With PBEsol on r2SCAN+rVV10 geometries, we obtain for wurtzite ZnO with Li replacing Zn at the 180° domain wall on (213̄0) (stepped IDB* (a kink each 2½ cells), propagating through movement of those kinks, net defect charge -1, one defect in each 89 Å² of wall) (remark: not checked against measurements) a domain-wall motion barrier without the defect, for the same wall area of 0.482 eV. With r2SCAN, we obtain for a Ga atom (neighbours O at 1.82, 1.85, 1.93 and 2.12 Å; nearest metal Ga at 2.78 Å; 1.74 Å from the defect) with the most spin in its sphere at an O vacancy (charge +1; the missing O was bonded to 2 Ga and 1 Zn; nearest metals Ga at 1.6 Å, Ga at 1.7 Å, Zn at 2.2 Å, Ga at 2.9 Å and Ga at 3.2 Å) in amorphous Ga-Zn oxide (Ga:Zn = 5:1) (remark: a learned potential made the glass; this form is never the stable one in HSE06) a s-orbital spin population in the atom's PAW sphere of 0.063 electrons, a p contribution to the atom's net spin in its projector augmented-wave (PAW) sphere of 0.054 electrons and a d-orbital spin population in the atom's PAW sphere of 0.011 electrons.